First-principles data

r2SCAN on HSE06 geometries run on α-alumina, Taᵢ defect, charge -1, spin 1, about C1 symmetry, nucleus: Al with 3 O at 1.78 to 1.90 Å, 2.61 Å from the atom with the most spin (remark: this charge is never the stable one; the ground state is unsure; the isotropic part lacks core polarization) finished: isotropic ²⁷Al hyperfine coupling a = 50.6 MHz, axial ²⁷Al hyperfine coupling b (A∥ = a + 2b) = 6.89 MHz
hybrid DFT (HSE06) run on a Ge vacancy near the interface of SiO2 on Si0.5Ge0.5(001) strained to Si, 4.9 Å into the Si0.5Ge0.5 from interface 1, at a site bonded to 2 Ge + 2 Si (remark: one site in one model; this method missed its lab check) finished: effective correlation energy U (charge 0) = 0.46 eV
B2GP-PLYP-D3(BJ)//ωB97X-D3(BJ) run on gas-phase dissociative ionization e⁻ + SiCl3(iPr-amd) → SiCl2(iPr-amd) + Cl⁺ + 2 e⁻, iPr-amd: N,N'-diisopropylacetamidinato (remark: not checked against measurements) finished: thermochemical threshold energy at 0 K = 17.37 eV
RPBE run on S at the coincidence interface of Ru(0001) with bcc Ta(110), one solute atom per 0.76 nm², matched at 6:5 surface cells, rotated by 19.5°, Ta strained by 0.2% and -1.8% (remark: the same calculation in r2SCAN missed its lab check; an idealized interface, with no sites tried inside the Ta; the conductor would break within itself first) finished: Rice-Wang change in the work of separation per solute atom (negative if embrittling) (solute on the Ru fracture surface) = -2.96 eV
DFT (PBEsol) run on Al₅W [P6₃22], Oᵢ–V_{Al} complex, vacancy on the 2d Al site, in a hole beside the vacant site (remark: not checked against measurements; probably only metastable against splitting into two defects) finished: formation energy relative to that of O's most stable site (extreme Al-rich limit, where a native defect costs no energy) = 3.08 eV, formation energy relative to that of O's most stable site (extreme W-rich limit, where a native defect costs no energy) = 2.59 eV, formation energy relative to that of O's most stable site (chemical potentials midway between their two extremes) = 2.83 eV
LAK with a full core hole on r2SCAN geometries run on In-Zn-O in the amorphous phase (In:Zn at. ratio 2:1), O atom (neighbours In at 2.11 Å (which has 5 O), In at 2.17 Å (6 O), In at 2.26 Å (5 O), Zn at 2.27 Å (5 O)), defect-free, quenched sample 5, 1 eV broadening, energy scale calibrated to ZnO's measured peak (remark: such values missed their lab check; a learned potential made the glass) finished: onset of the O K-edge absorption (where the cross-section reaches 0.25 Mb) = 531.12 eV, centroid of the O K-edge absorption (over 528 to 548 eV) = 537.97 eV, peak energy of the O K-edge absorption (1st of 2 peaks) = 532.6 eV, peak energy of the O K-edge absorption (2nd of 2 peaks) = 538.6 eV
hybrid DFT (HSE06) run on monoclinic zirconia [P2₁/c], Nᵢ defect, net spin 0 μB at charge +5 and 1 μB at charge +4, in a metastable form at charge +5 (remark: a lower electronic state was found; one charge is never the lowest (negative U); an unsure charge correction; such values missed their lab check) finished: emission width at 0 K (electron capture at charge +5) = 0.56 eV
r2SCAN+rVV10 run on MgF₂(110) facet, ligand transfer F* + AlCl2(CH3) → Cl* + AlFCl(CH3), which hands Cl to a top Mg atom (originally bonded to 5 F), 1.58 nm² cell (remark: the ligand ends on another atom) finished: zero-point correction to the reaction energy (from the separated reactants to the separated products) = 0.00 eV
ωB97M-V/SMD//B3LYP-D4 run on aqueous oxidation of the Si-H bond of Si(SiH₃)F₂-H (a cluster model of silicon) by H₂O₂ with F⁻, 3 further explicit waters, etchant at 1 mol/L, its parts already together, multistep oxidation (remark: this method missed its lab check) finished: Gibbs energy barrier at 25 °C (largest rise from the reactants or any minimum reached first, even off the path) = 84.1 kJ/mol, log10 of the Eyring rate per bond in s⁻¹ (25 °C, 1 mol/L of preassociated etchant) = -1.9
hybrid DFT (HSE06) run on missing O atom with 2 F atoms added, near the boundary of amorphous HfO₂ on amorphous SiO₂, 2.0 Å into the amorphous HfO2 from interface 1 (remark: one site in one model; the defect moves or rebonds away from this site; a lower structure may be missing; not checked against measurements) finished: binding energy (positive if bound) relative to 2 separate atoms of interstitial F 4.7 Å into the amorphous HfO2 (Fermi level at the VBM of amorphous HfO2) = 4.33 eV, binding energy (positive if bound) relative to 2 separate atoms of interstitial F 4.7 Å into the amorphous HfO2 (Fermi level at mid-gap of amorphous HfO2) = 2.12 eV
r2SCAN+rVV10 run on α-quartz SiO₂(10-10) hydroxylated with 7.6 vicinal silanols per square nanometre, reaction O-H* + SiH3(NiPr2) → O-SiH3* + HNiPr2 (first ligand exchange), 1.31 nm² cell (remark: this method missed its lab check on barriers) finished: activation barrier (from an intermediate) = 0.11 eV, transition-state energy (relative to the separated reactants) = -0.67 eV, reverse barrier (from the adsorbed products) = 0.33 eV, overall barrier (largest rise from any state to a later one, desorption included) = 0.35 eV
r2SCAN+rVV10//rev-vdW-DF2 run on HBr on Mo₃Si(110) with Si termination and an Br precoverage of 7.4 per nm², 1.35 nm² cell (remark: the same calculation in rev-vdW-DF2 missed its lab check on clean surfaces) finished: adsorption energy (negative if bound) = -0.28 eV
DFT (r2SCAN) run on ZnTe [F-43m], Cd on Zn's site at the Te core of the 30° Shockley partial, Burgers vector 1/6⟨112⟩, line along ⟨110⟩, glide plane (111), lowest core structure found, one defect per 17.3 Å of line finished: distance from Cd to its nearest atom (at the core, charge 0) = 2.79 Å, Löwdin charge of Cd (at the core, charge 0) = 1.18 e, distance of its best site from the core's centre (charge 0) = 4.0 Å, excess Voronoi volume of its best site in the clean core (charge 0) = 3.4 %
rev-vdW-DF2 run on (CH₃)₃CNH₂* → (CH₃)₃CNH* + H* on Mo(110) already carrying 5.3 × 10¹⁴ Br adatoms/cm², 1.12 nm² cell (remark: this method missed its lab check on clean surfaces' barriers; the layer rearranges into a higher form than its reference, and a lower one may exist) finished: activation barrier from the adsorbed reactant = 1.06 eV, energy of the transition state less that on the clean surface, both relative to the gas = 0.77 eV
rev-vdW-DF2//r2SCAN+rVV10 run on F-covered bixbyite In₂O₃(111) with 3.4 F atoms per nm², ligand transfer F* + SnCl4 → Cl* + SnFCl3, which hands Cl to a top In atom (originally bonded to 3 O and 3 F), 1.78 nm² cell (remark: r2SCAN+rVV10 missed its lab check on barriers; a higher saddle may lie on the way; the barrier may be largely the molecule's release from another site) finished: transition-state energy (relative to the separated reactants) = -0.17 eV, reverse barrier (from the adsorbed products) = 0.88 eV
DFT (r2SCAN) run on N_O point defect close to the interface of amorphous HfO₂ on amorphous InGa₃Zn₂O₈, 0.6 Å into the amorphous InGa3Zn2O8 from interface 1 (remark: one site in one model; a metastable level in HSE06; the glass itself may hold the carrier; the same calculation in HSE06 missed its lab check) finished: transition level above valence band of amorphous InGa3Zn2O8 (0/-1) = 1.62 eV
r2SCAN with half a core hole run on In-Zn-O in the amorphous phase (In:Zn at. ratio 1:2), O atom (of a hydroxyl; neighbours In at 2.10 Å (which has 6 O), Zn at 2.11 Å (4 O), Zn at 2.43 Å (5 O); H at 0.968 Å; 0.97 Å from the defect) at interstitial H (charge +1; as a hydroxyl; nearest metals Zn at 2.5 Å, In at 2.6 Å, Zn at 2.6 Å, Zn at 2.6 Å and In at 3.0 Å), 1 eV broadening, energy scale calibrated to ZnO's measured peak (remark: not checked against measurements; a learned potential made the glass; includes a lasting rearrangement of the glass) finished: peak cross-section of the O K-edge absorption (1st of 3 peaks) = 1.27 Mb, peak cross-section of the O K-edge absorption (2nd of 3 peaks) = 0.89 Mb, peak cross-section of the O K-edge absorption (3rd of 3 peaks) = 0.79 Mb
HSE06 on r2SCAN geometries run on In-Ga-O in the amorphous phase (In:Ga at. ratio 2:1), In atom (bonded to 5 O; 3.68 Å from the defect) at an O vacancy holding one H (charge +1; as H on metal; the missing O was bonded to 2 In and 1 Ga; nearest metals In at 1.9 Å, Ga at 2.0 Å, In at 2.5 Å, In at 3.4 Å and In at 3.4 Å) (remark: such values missed their lab check, which had only other elements; a learned potential made the glass) finished: quadrupole coupling C_Q of ¹¹⁵In = -196 MHz
rev-vdW-DF2 run on unmodified copper (110), ordered monolayer of the carboxylic acid C19H38O2 (R-COOH → RCOO* + ½ H2, R = octadecyl), 5.58 molecules per nm², 1 per cell (remark: not checked against measurements; a thicker slab binds a little more weakly) finished: reaction energy per molecule (from the uncoated surface and the gas, negative if favourable) = -2.52 eV, reaction energy per area (from the uncoated surface and the gas, negative if favourable) = -14.1 eV/nm²
r2SCAN ΔSCF on r2SCAN+rVV10 geometries run on bare TiN(100), surface Ti atom (bonded to 5 N, and to F of the adsorbate; 0.1 Å above the adsorbate-free surface's top heavy atom) beside reacted CF (split into C (on N and Ti) and F (on Ti)), coverage 0.86 per nm² (remark: its lab check passed, but had no case like this; other products may be lower) finished: core-level Ti 2p3/2 binding-energy shift (relative to the substrate's own line) = 0.88 eV, initial-state part of the Ti 2p3/2 shift (relative to the substrate's own line) = 0.83 eV, final-state (screening) part of the Ti 2p3/2 shift (relative to the substrate's own line) = 0.05 eV
RPBE//rev-vdW-DF2 run on CC(O)O adsorbed on Ir(100) (remark: the same calculation in rev-vdW-DF2 missed its lab check) finished: formation energy (against CH4(g), H2O(g) and H2(g)) = 4.02 eV
DFT (r2SCAN) run on amorphous Ga-Zn oxide (Ga:Zn = 2:1), Zn atom (neighbours O at 1.95, 1.96 and 2.10 Å; H at 1.64 Å; nearest metal Ga at 2.91 Å; 1.64 Å from the defect) at an O vacancy holding one H (charge +1; as H on metal; the missing O was bonded to 2 Ga and 1 Zn; nearest metals Ga at 1.6 Å, Zn at 1.9 Å, Ga at 2.1 Å, Zn at 3.4 Å and Zn at 3.7 Å) (remark: such values missed their lab check; a learned potential made the glass) finished: quadrupole coupling C_Q of ⁶⁷Zn = 20.8 MHz, field-gradient asymmetry η = 0.33
B3LYP-D4/C-PCM with 12 explicit outer waters run on [Ce(C₅H₇O₂)(H₂O)₆]3+ (solvent: water), square antiprismatic, singlet, ligand bound by 2 carbonyl O; ligand, in any protonation state: acetylacetonate finished: mean bond length from Ce to the ligand's carbonyl O = 2.260 Å, mean bond length from Ce to water = 2.459 Å, number of hydrogen bonds donated to the outer waters = 12, number of hydrogen bonds accepted from the outer waters = 2
DFT (PBEsol) run on β-Si₃N₄(0001) (NH₂: 6.0 nm⁻², NH: 6.0 nm⁻²), band of the Si-N stretch of NH2 bonded to Si (mixed with the rock of CH3 bonded to Si; one mode per cell) at the reacting site after the step N-H* + SiMe3Cl → N-SiMe3* + HCl, 1.5 nm² cell (remark: not checked against measurements; the product may have lower forms; rough, from few k-points) finished: infrared intensity (per cell, summed over both in-plane directions) = 170 km/mol